crystal	case	functional	remark	gas-referenced peak energy of the proposed pathway relative to that on the bare surface [eV]
MoBr$_{4}$* dissociation to MoBr$_{3}$* + Br* on B/Mo(110) with 23.2 B atoms/nm²	periodic surface cell of 1.12 square nanometres	RPBE//rev-vdW-DF2	the clean surface's value is doubtful; no saddle was found on the path	4.39